Computed values

Calculations on KTlO2 [R-3m] with r2SCAN yield a volume of 15.7 Å³ per atom.

With r2SCAN, we obtain for BaPtIn3 [I4mm] a coherence length without defects in r2SCAN of 1755 nm, a London penetration depth without defects in r2SCAN of 49 nm, a product of λ and the phonons' mean square energy of 47.1 meV² and a logarithmic mean energy of the phonons that couple in r2SCAN of 8.0 meV.